Compound & Symmetry & Theory & Magnetic moment [μB/atom] \\
\hline
K4O(O2) & I4/mcm, no. 140 & r2SCAN & 0.00 \\